DFT (PBEsol) predicts that Y₂Au₂Te (P6̄m2) has a formation energy per atom of -0.94 eV per atom.

DFT (LDA) predicts that KRbMg₂As₂ (P4mm) has a formation energy per atom of -0.72 eV per atom.